DFT results

| compound | space group | case | theory | remark | result |
|---|---|---|---|---|---|
| InGaZnO₄ | P2/m | complex of F incorporated on the O sublattice and N incorporated on the O sublattice (F_O–N_O), Ga and Zn ordered in rows, charge 0, C1 symmetry, atom: the defect's N, with 2 Ga and 2 Zn as neighbours | r²SCAN | - | single-atom (Einstein) wavenumber (stiffest axis, with all other atoms held) 708 cm-1; single-atom (Einstein) wavenumber (middle axis, with all other atoms held) 613 cm-1; single-atom (Einstein) wavenumber (softest axis, with all other atoms held) 505 cm-1 |
| monoclinic HfO₂ | - | complex of Si incorporated on the Hf sublattice and an O-site vacancy (Si_Hf–V_O), charge -1, at a 3-fold site of O, C1 symmetry, atom: the defect's Si, with 2 O and 1 Hf as neighbours | PBEsol at r²SCAN's lattice | - | single-atom (Einstein) wavenumber (stiffest axis, with all other atoms held) 447 cm-1 |
| β-Si₃N₄ | - | complex of P incorporated on the Si sublattice and Ti incorporated on the Si sublattice (P_Si–Ti_Si), charge +1, C1 symmetry, atom: the defect's P, with 4 N as neighbours | HSE06 at r²SCAN's lattice | - | single-atom (Einstein) wavenumber (stiffest axis, with all other atoms held) 677 cm-1 |
| 4H-SiC | - | complex of S incorporated on the C sublattice and vanadium incorporated on the Si sublattice, 4H polytype, charge +2, Cs but nearly C3v symmetry, atom: the defect's S, with 3 Si and 1 V as neighbours | r²SCAN | - | single-atom (Einstein) wavenumber (stiffest axis, with all other atoms held) 400 cm-1; single-atom (Einstein) wavenumber (middle axis, with all other atoms held) 398 cm-1; single-atom (Einstein) wavenumber (softest axis, with all other atoms held) 375 cm-1 |
| alpha-quartz SiO₂ | P3₂21 | complex of B incorporated on the Si sublattice and a Na interstitial defect (B_Si–Naᵢ), charge 0, C1 symmetry, atom: the defect's B, with 4 O as neighbours | r²SCAN | - | single-atom (Einstein) wavenumber (stiffest axis, with all other atoms held) 942 cm-1; single-atom (Einstein) wavenumber (middle axis, with all other atoms held) 824 cm-1; single-atom (Einstein) wavenumber (softest axis, with all other atoms held) 743 cm-1 |
| sapphire (Al₂O₃) | - | P incorporated on the Al sublattice (P_Al), charge 0, C3 symmetry, atom: the defect's P, with 3 O as neighbours | PBEsol at r²SCAN's lattice | - | single-atom (Einstein) wavenumber (stiffest axis, with all other atoms held, 80-site cell, one k-point) 409 cm-1 |
| monoclinic ZrO2 | P21/c | Si on Zr's site next to Ti on Zr's site, charge 0, C1 symmetry, atom: the defect's Si, with 4 O and 1 Ti as neighbours | r²SCAN | the structure may be metastable in r2SCAN | single-atom (Einstein) wavenumber (stiffest axis, with all other atoms held) 645 cm-1; single-atom (Einstein) wavenumber (middle axis, with all other atoms held) 627 cm-1; single-atom (Einstein) wavenumber (softest axis, with all other atoms held) 512 cm-1 |
| diamond cubic Si | Fd-3m | N on Si's site next to interstitial O, charge +1, Cs symmetry, atom: the defect's O, with 2 Si as neighbours | r²SCAN | - | single-atom (Einstein) wavenumber (stiffest axis, with all other atoms held) 981 cm-1; single-atom (Einstein) wavenumber (middle axis, with all other atoms held) 283 cm-1; single-atom (Einstein) wavenumber (softest axis, with all other atoms held) 181 cm-1 |